At the PBEsol level, the (110) surface of SrNi4P2 (space group Cmmm) (14.9 Å film) shows an electronic DOS in a window of about ±0.2 eV centered on the Fermi energy of 0.809 states/eV per atom.

According to PBEsol, Cr substituting for V in VCo3 (space group Pm-3m) (1 in 8) has an electronic DOS in a window of about ±0.4 eV centered on the Fermi energy of 1.001 states/eV per atom.

At the r²SCAN+SOC level, a neutral Ti vacancy (site 2 of 2) in WTi3Mo2C6 (space group C2/m) (36-atom cell, from the pure elements) (remark: doubtful: it includes the strain energy of another functional's geometry) shows a defect formation enthalpy ΔH<sub>f</sub> of 5.33 eV.

According to HSE06, the (110) surface of Ga2SnTe (space group I-42d) (13.1 Å film) has a calculated energy band gap of 0.93 eV.

At the PBEsol level, rhombohedral Au<sub>2</sub>In<sub>2</sub>SnBi intermetallic (space group R3m) (remark: without LO-TO splitting) shows a highest-frequency Γ mode without LO–TO splitting of 131 cm^-1.

According to HSE06, tetragonal As1 Ga1 In2 Sb2 (space group I-4m2) has a calculated minimum direct band gap of 0.197 eV.

According to r²SCAN, cubic Sr<sub>2</sub>InSn intermetallic (space group Fm-3m) has an a-axis lattice constant of 8.100 angstrom.

According to HSE06, the (110) surface of Sc3CoZn2 (space group P4/mmm) (9.0 Å film) has an electronic DOS in a window of about ±0.2 eV centered on the Fermi energy of 0.470 states/eV per atom, a spin polarization ratio near the Fermi energy of -3.86 % and a maximum site-projected spin moment of 1.636 Bohr magnetons.

At the HSE06 level, a neutral selenium monovacancy (site 6 of 6) in triclinic Pb5 Se6 Sn2 Te1 (space group P1) (28-atom simulation cell) shows a calculated electronic gap between occupied and empty levels of 0.114 eV.

According to r²SCAN, substitutional antimony on the phosphorus site in monoclinic P1 S1 Se2 Y4 (space group P2/m) (site fraction 1/4) has a substitution energy of 1.86 eV.

According to r²SCAN, P substituting for S (site 5 of 7) in Cd2Zn5S7 (space group R3m) (1 in 21) has an a-axis lattice constant of 3.886 angstrom, a c-axis length of 67.94 angstrom, an average bond length at the dopant site (4 nearest neighbors) of 2.328 angstrom and a relative variation of the volume per atom of 0.103 %.

At the TASK level, tetragonal PdAu<sub>12</sub>Ag<sub>3</sub> intermetallic (space group P4/mmm) shows an electronic DOS in a window of about ±0.4 eV centered on the Fermi energy of 0.274 states/eV per atom.